First-principles data

Mg4Y4ON2Se5BrF (P-1), (20-3) surface plane by r²SCAN (remark: on (20−3), next to N and Y) -> barrier to splitting gaseous H2 in r2SCAN 0.11 eV, barrier to splitting adsorbed H2 in r2SCAN 0.24 eV, transition-state energy for splitting H2 in r2SCAN 0.11 eV, energy of H2's fragments side by side in r2SCAN -0.97 eV
SrNbON (P63mc) by r²SCAN -> energy of formation -1.81 eV per atom
IrHfLaSrO6 (Pc), neutral O vacancy, oxygen-rich environment by r²SCAN -> defect formation energy 4.62 eV
Li2LaAlO4 (lithium lanthanum aluminum oxide) (P3121) by HSE06 -> volume 11.4 Å³ per atom
InAlO3 (indium aluminum oxide) (P63/mmc) by r²SCAN -> electronic permittivity by r2SCAN 3.63
Hf7Ca3C5O3N2 (P4/mmm) by r²SCAN -> bulk modulus 195 GPa
RaBa3SrO9 (I4mm), (001) surface plane by r²SCAN -> semilocal ionisation energy 4.48 eV, semilocal electron affinity 2.09 eV
Sn2SbTe (R-3m) by r2SCAN+rVV10 -> volume 29.7 Å³ per atom
Nb5Ge3C (P63/mcm), (11-22) surface plane by r2SCAN+rVV10 -> work function 4.32 eV
Cs2Au2TiTe4 (cesium gold titanium telluride) (P42/mcm), interstitial H atom by r2SCAN+rVV10, against HSE06's band edges -> defect's donor level, below the conduction-band bottom 0.79 eV, defect's acceptor level, above the valence-band top 0.58 eV, defect's deepest level, from the nearer band edge 0.58 eV, formation energy of interstitial H⁺ at the valence-band top 1.48 eV
Ga10Zn5Se12S8 (I-42m) by r2SCAN+rVV10 -> density 4.74 g/cm³, energy above competing phases 16 meV/atom, cohesive energy 3.53 eV/atom
ZnBeO2 (Pna21) by r²SCAN -> electrons' distance to the next band at their edge 3.62 eV, holes' least distance to the next band, among the states near their edge 0.01 eV, hole mass in the lightest direction 1.45 mₑ, hole mass in the heaviest direction 3.76 mₑ, distance from the holes' edge to the other spin's 0.00 eV, holes' distance to the next band at their edge 0.05 eV
Nd3Ge2Si4N11 (P4bm) by r²SCAN -> shear modulus 95 GPa, Young's modulus 235 GPa
Mg4Al11O20 (magnesium aluminum oxide) (R-3m) by r²SCAN -> bulk modulus 199 GPa
Li5TiP3 (lithium titanium phosphide) (Imm2) by HSE06 -> net moment 0.00 μB per atom
Fe-Pt-Zn compound FePt2Zn (I4/mmm) by r²SCAN -> bulk modulus 211 GPa